interstitial Mg atom in a-SiOₓ (x = 1.75), charge 0, mean over cells by r2SCAN (remark: the glass is a bond-switching model) -> net spin moment (at the start of migration) 0.0 μB, distance from Mg to its nearest atom (at the start of migration) 1.83 Å, strain energy of the glass (at the start of migration) 8.14 eV
a 3-layer stack of α-In2Se3-type Ga2Se3 (fourfold side up) in AcBbA BaCcB CbAaC stacking, sites lettered from the bottom, anions in capitals by rev-vdW-DF2 (remark: not checked against measurements; rough, as the gap is nearly or fully closed; sensitive to the choice of valence shells) -> spacing between the facing atomic planes of layers 1 and 2 (from the bottom) 3.196 Å, spacing between the facing atomic planes of layers 2 and 3 (from the bottom) 3.189 Å
amorphous In-Ga-Zn-O (In:Ga:Zn = 1:4:1), O atom (bonded to 2 In and 1 Ga; to 2 In and 2 Ga without the defect; 2.94 Å from the defect) at an O vacancy holding one H (charge +1; as H on metal; the missing O was bonded to 1 In, 2 Ga and 1 Zn; nearest metals Ga at 1.8 Å, In at 2.3 Å, Ga at 2.8 Å, Zn at 2.9 Å and Zn at 3.2 Å) by LAK on r2SCAN geometries (remark: such values missed their lab check; a learned potential made the glass) -> quadrupole coupling C_Q of ¹⁷O -3.19 MHz
amorphous InGaZnO$_4$ capped with amorphous Al$_2$O$_3$, O atom (bonded to 1 Ga at 1.81 Å, 1 In at 2.06 Å and 1 Zn at 2.08 Å; 4.4 Å from the defect's centre; 4.9 Å into the amorphous InGaZnO4 from the interface) at a Ga vacancy with added 2 H (charge +1; 2.0 Å into the amorphous InGaZnO4 from the interface) in a stack by PBEsol ΔSCF on HSE06 geometries (remark: atoms' shifts narrowly missed their lab check; one small model of the interface; includes a wider rearrangement of the stack) -> core-level O 1s binding-energy shift (relative to the mean line inside the amorphous InGaZnO4 without the defect) -0.20 eV, initial-state part of the O 1s shift (relative to the mean line inside the amorphous InGaZnO4 without the defect) -0.39 eV, final-state (screening) part of the O 1s shift (relative to the mean line inside the amorphous InGaZnO4 without the defect) 0.19 eV